Calculated properties

Crystal & Space group & Method & Formation energy from the elements [eV atom⁻¹] \\
\hline
CuGaVO5 & Pnma, No. 62 & r²SCANh & -1.95 \\
BaMoS3 & Pnma, No. 62 & r2SCAN meta-GGA & -1.37 \\
Cu5(BO3)Se & P2_1/c, No. 14 & r²SCAN+rVV10 & -0.81 \\
Ca2ScSbO6 & P21/c & r2SCAN meta-GGA & -2.97 \\
ordered ZnTe0.6Se0.4 & P-4m2, No. 115 & r²SCAN+rVV10 & -0.64 \\
Ta2CN & P63/mmc & r2SCAN meta-GGA & -0.91 \\
CuNOF4 & Cc, No. 9 & r²SCAN+U & -1.14 \\
W4Zn3 & P2_1/m, No. 11 & r2SCAN meta-GGA & 0.02 \\
Ca4O3 & P4/nmm, No. 129 & r2SCAN meta-GGA & -2.73 \\
PtIn2GeS5 & C2/m, No. 12 & r²SCAN+rVV10 & -0.64 \\
Ca2La4Ni3N6 & I4/mmm, No. 139 & r2SCAN meta-GGA & -1.10 \\
Zr2PtIn2 & I4_1/amd, No. 141 & r2SCAN meta-GGA & -0.66 \\